Computed values

a mean-field microkinetic model on rev-vdW-DF2 (worse than guessing on published processes) run on thermal ALD of TiSi2 on Si-terminated C54-TiSi2(111) from Ti(N(CH3)2)3Cp, then SiH3N(CH3)2, doses: 10 Pa for 2 s then 100 Pa for 10 s, with 5 s purges (remark: this model missed its lab check; the model has no sink for the precursor's carbon, so any that stays limits growth; saturation is unsure, as dense layers rebuild the surface; no growth of TiSi2, with solid Si3N4 favoured; that may be false, as this functional puts deposition too far uphill) finished: net areal density of Si atoms added per cycle at 100 °C = 0.00 atoms/nm², net areal density of Ti atoms added per cycle at 100 °C = 0.00 atoms/nm²
a mean-field microkinetic model on r²SCAN+rVV10//rev-vdW-DF2 (worse than guessing on published processes) run on thermal AB-cycle ALD of WSi2 (A = WOCl4, B = SiH3N(CH3)2) on Si-terminated tetragonal WSi2(112), doses: 10 Pa for 2 s then 100 Pa for 10 s, with 5 s purges (remark: this model missed its lab check; some by-products' volatility is assumed; saturation is unsure, as dense layers rebuild the surface; no growth of WSi2, with solid SiO2 favoured; that may be false, as this functional puts deposition too far uphill) finished: net areal density of Si atoms added per cycle at 100 °C = 0.00 atoms/nm², net areal density of W atoms added per cycle at 100 °C = 0.00 atoms/nm², net areal density of Si atoms added per cycle at 200 °C = 0.00 atoms/nm², net areal density of W atoms added per cycle at 200 °C = 0.00 atoms/nm², net areal density of Si atoms added per cycle at 400 °C = 0.00 atoms/nm², net areal density of W atoms added per cycle at 400 °C = 0.00 atoms/nm²
a mean-field microkinetic model on rev-vdW-DF2 (worse than guessing on published processes) run on thermal ALD of TaSi2 on Si-terminated TaSi2(10-12) from Ta(CH3)3Cl2, then SiH3Cl, doses: 10 Pa for 2 s then 100 Pa for 10 s, with 5 s purges (remark: this model missed its lab check; the model has no sink for the precursor's carbon, so any that stays limits growth; saturation is unsure, as dense layers rebuild the surface; no growth of TaSi2, with solid SiC favoured; that may be false, as this functional puts deposition too far uphill) finished: net areal density of Si atoms added per cycle at 200 °C = 0.00 atoms/nm², net areal density of Ta atoms added per cycle at 200 °C = 0.00 atoms/nm², net areal density of Si atoms added per cycle at 300 °C = 0.00 atoms/nm², net areal density of Ta atoms added per cycle at 300 °C = 0.00 atoms/nm²
a mean-field microkinetic model on rev-vdW-DF2 (worse than guessing on published processes) run on thermal ALD of TiSi on Si-terminated TiSi(210) (axes b < c < a) from TiCl4, then SiH4, doses: 10 Pa for 2 s then 100 Pa for 10 s, with 5 s purges (remark: this model missed its lab check; some by-products' volatility is assumed; no growth of TiSi; that may be false, as this functional puts deposition too far uphill) finished: net areal density of Si atoms added per cycle at 100 °C = 0.00 atoms/nm², net areal density of Ti atoms added per cycle at 100 °C = 0.00 atoms/nm², net areal density of Si atoms added per cycle at 200 °C = 0.00 atoms/nm², net areal density of Ti atoms added per cycle at 200 °C = 0.00 atoms/nm², net areal density of Si atoms added per cycle at 300 °C = 0.00 atoms/nm², net areal density of Ti atoms added per cycle at 300 °C = 0.00 atoms/nm²